Computed values

Within r2SCAN, SrCa5Au6 [Cmmm] is found to have an elastic modulus c11 of 82.8 GPa, an elastic modulus c12 of 35.9 GPa, an elastic modulus c13 of 40.8 GPa, an elastic modulus c22 of 83.0 GPa, an elastic modulus c23 of 39.9 GPa and an elastic modulus c33 of 80.2 GPa.
Y4TiSi2O9F6 [Cmcm, #63] was studied in r2SCAN, where its compression modulus equals 138 GPa.
Within r2SCAN+rVV10, ordered Rb0.5K0.5AgPo [P-3m1, #164] is found to have an Ag–Po nearest-neighbor distance of 2.84 Å, a K–Ag nearest-neighbor distance of 3.65 Å and a Rb–Po nearest-neighbor distance of 3.81 Å.
Within r2SCAN, V2NiGa [P4/mmm] is found to have an average Bader charge of V of 0.66 e, an average Bader charge of Ni of -0.84 e and an average Bader charge of Ga of -0.47 e.
Within r2SCAN, NdCuW2O8 [P-1, #2] is found to have a K/μ of 2.15, a speed of longitudinal sound waves of 4.53 km/s, a transverse elastic wave velocity vt of 2.43 km/s, a mean sound velocity vm of 2.71 km/s, a Debye temperature θD of 338 K and a κ_min of 0.92 W/(m K).
BaPtAsO6 [P312, #149] was studied in r2SCAN, where its μ0M equals 0.089 T and its spin polarisation at the Fermi level equals -98 %.
Within r2SCAN+rVV10, RbCmPo2 [R-3m] is found to have a principal EFG component Vzz at the Rb site of -2.69 ×10²¹ V/m², an electric field gradient asymmetry η at the rubidium nucleus of 0.00, a magnitude of CQ(Rb) of 8.68 MHz, a maximum rubidium nuclear quadrupole resonance (NQR) frequency of 4.34 MHz, a principal EFG component Vzz at the Po site of -0.53 ×10²¹ V/m² and an electric field gradient asymmetry η at the polonium nucleus of 0.29.
Sc3Ni3In [Cmcm, #63] was studied in r2SCAN, where its mean atomic volume equals 17.0 A^3/atom.